Zr3Ag4Ge2 (P-62m), -3% biaxial strain in the (0001) plane, other dimensions held; PBE; mean distance to the closest neighbouring atom 2.657 angstrom; shortest bond length from Ge to its first coordination sphere 2.549 angstrom; longest Ge–neighbour distance in the first coordination sphere 2.863 angstrom
Cr2 Ga1 (I4/mmm), with the lattice vectors of Cr₂Al; r2SCAN; mean distance to the closest neighbouring atom 2.438 angstrom; mean Ga-site bond distance (CN = 14) 2.715 angstrom
MnFePd (P3m1); PBEsol (remark: not the ground state; doubtful); near-Fermi-level density of states (DOS, window half-width ≈ 0.2 eV) 0.890 states/eV per atom; spin polarization near the Fermi level -13.06 %
O6 Sn5 Zn1 (Cm); PBE; density ρ 5.520 g/cm³; mean distance to the closest neighbouring atom 2.152 angstrom; length of lattice vector a 11.48 angstrom; b 5.484 angstrom; lattice constant c 7.437 angstrom; lattice parameter β (conventional cell) 104.0 deg